When the reaction SiH3Cl* → SiH2Cl* + H* on Co/Si-terminated CoSi(100) precovered with 8.5 Cl per nm² (1.17 nm² cell) is calculated with RPBE//rev-vdW-DF2 (remark: not checked against measurements; the surface itself rearranges; an adsorbed state may be short-lived; the layer rearranges into a higher form than its reference, and a lower one may exist), the reaction energy relative to isolated adsorbed species, without coadsorbate interactions is 1.37 eV.

We ran r²SCAN on C substituting for O, with extra H, close to the interface of amorphous Al2O3 with bixbyite-type In2O3(001) (2.5 Å into the bixbyite In2O3 from interface 1) (remark: one site in one model; includes a wider rearrangement of the stack; the passivant doesn't stay bonded at the defect; an unsure charge correction; its depth differs with its charge; not checked against measurements) and found that its H binding energy E_b (free-atom reference, positive if bound, E_F at the bixbyite In2O3 CBM) is 2.71 eV.

We ran r²SCAN on Ge at the Cu(111)/α-quartz SiO2(0001) coincidence interface with O-terminated SiO2 (substituting on the most compressed Cu site, one solute atom per 0.66 nm², matched at 4:1 surface cells, rotated by 0°, SiO2 strained by 2.8% and 2.8%) (remark: not checked against measurements; an idealized interface, with no sites tried inside the SiO2) and found that its solute segregation energy, referenced to a substitutional site in bulk Cu (negative values favour segregation) is 0.13 eV.

We ran rev-vdW-DF2 on a single V adatom on monolayer WSe2 (remark: the same calculation in r2SCAN+rVV10 missed its lab check on metal adatoms) and found that its ΔE_ads from the free atom (negative = exothermic) is -1.772 eV.

We ran DD-RSH-CAM on Au(Al) in ordered Ga0.25Al0.75P (space group P-43m) (an ordered alloy) and found that its most positive stable charge state is 1 e and its minimum stable charge q_min is -2 e.

We ran rev-vdW-DF2 on an ordered monolayer of the thiol C11H22S (R-SH → RS* + H*, R = undec-10-enyl, H* on a surface anion) on bare wurtzite ZnO(10-10) (3.98 molecules per nm², 2 per cell) and found that its number of tail bonds in the gauche conformation is 0 per cell, its mean molecule–substrate bond count is 1.5 per molecule and its average S(molecule)–Zn(surface) bond distance is 2.34 Å.

When interstitial hydrogen in amorphous indium titanium oxide (In:Ti = 5:1) is calculated with HSE06 + transition-state theory with r2SCAN prefactors (remark: a learned potential made the glass; the activation energy is too high, to judge by measurements on In-Ga-Zn oxides), the inter-sample standard deviation of the diffusivity activation energy, charge state +1, between 100 and 400 °C is 0.16 eV.

When the etch step CH2F2(g) → CH2F (on 1 Hf and 1 O) + F (on 2 Hf), with the surface's Hf-O parted (CH2F2 breaking its C-F bond) on HfO2(001) (monoclinic phase, bare surface) (1.06 nm² cell) is calculated with ωB97M-V//r2SCAN+rVV10 (remark: not checked against measurements; the surface is metastable, as it has a lower form), the initial-state adsorption energy E_ads (negative values indicate binding) is -0.82 eV and the energy of reaction, separated reactants to product is -3.50 eV.

We ran RPBE//rev-vdW-DF2 on Rh(hfac)(ads) → Rh(CF3C(O)CC(CF3)O)(ads) + H(ads) on Rh(100) (hfac: hexafluoroacetylacetonate) (remark: a bond is so stretched that an adsorbate may be little more than its pieces; the barrier may be far too high, as the path may not begin at the reactant's lowest pose) and found that its activation barrier relative to the adsorbed reactant is 0.75 eV.

We ran r²SCAN on Ag(Hf) in ordered Hf0.5Zr0.5O2 (space group Cmmm) and found that its Bader charge of the Ag atom in charge state +1 is 1.59 e, its Bader charge of the Ag atom in charge state 0 is 1.45 e, its Bader charge of the Ag atom in charge state -2 is 1.09 e and its Bader charge of the Ag atom in charge state -3 is 0.72 e.

When Mg substituting for Ni at the Σ5 (310)[001] symmetric tilt grain boundary in fluorite NiSi2 (one solute atom per 0.92 nm²) is calculated with GGA-PBEsol (remark: not checked against measurements; may depend strongly on the coverage; the fracture surfaces are metastable; the cut leaves faces that lie above the crystal's plain ones), the solute-induced change in the work of separation per solute atom in the Rice-Wang model, solute staying where cleavage leaves it (negative = embrittling) is -0.95 eV.

We ran transition-state theory with Eckart tunneling on r2SCAN-D4//ωB97X-D3(BJ) on the bimolecular oxidative-addition reaction between Ru(CO)4(g) and H2S(g) producing RuH(SH)(CO)4(g) (remark: the same calculation in ωB97M-V missed its lab check on rates; overstated, as the saddle lies below the reactants; may be far slower at low pressure) and found that its log10 of the bimolecular rate constant in cm³/(molecule·s) at 100 °C (high-pressure limit) is -9.5, its log10 of the bimolecular rate constant in cm³/(molecule·s) at 200 °C (high-pressure limit) is -9.9, its log10 of the bimolecular rate constant in cm³/(molecule·s) at 300 °C (high-pressure limit) is -10.4 and its log10 of the bimolecular rate constant in cm³/(molecule·s) at 400 °C (high-pressure limit) is -10.8.